Simulation summary

Q: What does r²SCAN give for cubic Ta (Im-3m, cubic) (tensile axis ∥ [110], all other σij = 0) (remark: past the first instability in r2SCAN)?
A: The true tensile stress (at 25% tensile strain) is 32.4 GPa, the true tensile stress (at 27.5% tensile strain) is 33.8 GPa, the true tensile stress (at 30% tensile strain) is 34.8 GPa, the true tensile stress (at 32.5% tensile strain) is 35.4 GPa, the true tensile stress (at 35% tensile strain) is 35.6 GPa and the true tensile stress (at 37.5% tensile strain) is 35.3 GPa.

Task: estimate the GGA-PBEsol result for cubic Si (Fd-3m, cubic) (relaxed [111] tensile loading at a fixed hydrostatic pressure of −2 GPa, stress and strain measured from equilibrium at that pressure).
Answer: true tensile stress (at 15% tensile strain) 17.7 GPa, true tensile stress (at 17.5% tensile strain) 18.1 GPa, true tensile stress (at 20% tensile strain) 18.0 GPa and true tensile stress (at 22.5% tensile strain) 17.1 GPa

Q: What does r²SCAN give for hexagonal AlN (P63mc, hexagonal) (WZ, [10-11] tension, other σij = 0)?
A: The true tensile stress (at 15% tensile strain) is 40.8 GPa, the true tensile stress (at 17.5% tensile strain) is 44.7 GPa, the true tensile stress (at 20% tensile strain) is 46.5 GPa, the true tensile stress (at 20.6% tensile strain) is 46.4 GPa, the true tensile stress (at 21.2% tensile strain) is 45.6 GPa and the true tensile stress (at 21.9% tensile strain) is 44.9 GPa.

Task: estimate the GGA-PBEsol result for hexagonal TaN (P-6m2, hexagonal) (WC-type, [0001] tension under a constant hydrostatic pressure of 8 GPa, other stress components relaxed, stress and strain relative to the hydrostatic state) (remark: past the first instability in r2SCAN).
Answer: true tensile stress (at 32.5% tensile strain) 128.4 GPa, true tensile stress (at 35% tensile strain) 126.9 GPa and true tensile stress (at 37.5% tensile strain) 123.8 GPa

Task: estimate the GGA-PBEsol result for C (Fd-3m) (in uniaxial strain normal to (110), lateral lattice held) (remark: past the first instability in r2SCAN).
Answer: true tensile stress (at 21% tensile strain) 117.5 GPa, true tensile stress (at 24% tensile strain) 119.1 GPa, true tensile stress (at 27% tensile strain) 117.9 GPa and true tensile stress (at 30% tensile strain) 114.0 GPa